DFT results

* HfZrO4 (Pc), La on Zr's site next to W on Hf's site, polar orthorhombic phase, Hf and Zr in alternate (001) planes, charge -1, spin 1, about C1 symmetry, nucleus: W with 7 O at 1.93 to 2.26 Å, part of the defect and with the most spin: DD-PBE0 on HSE06 geometries (remark: transition-metal guests' couplings missed their lab check; much of the isotropic part may be the PAW potential's error; the PAW potential made test molecules' isotropic parts too large; the orbital term is left out, and may be large; the isotropic part lacks core polarization) isotropic ¹⁸³W hyperfine coupling a -193 MHz
* monoclinic HfO2 (P21/c), C on O's site next to W on Hf's site, charge +1, spin 1/2, on the O site with 4 Hf at a mean 2.20 Å, about C1 symmetry, nucleus: W with 6 O at 1.89 to 2.25 Å and 1 C at 1.91 Å, part of the defect, 1.91 Å from the atom with the most spin: HSE06 (remark: transition-metal guests' couplings missed their lab check; this charge is never the stable one; the PAW potential made test molecules' isotropic parts too large; the isotropic part lacks core polarization; in a test radical the isotropic part was over 25% off the all-electron value) isotropic ¹⁸³W hyperfine coupling a -21.2 MHz